DFT results

Task: estimate the r²SCAN+rVV10 with HSE06 band edges result for Se on Te's site in Sc2TeSe2 (Immm) (in the growth that favours it most).
Answer: E_f(q = 0, EF = E_VBM) 0.17 eV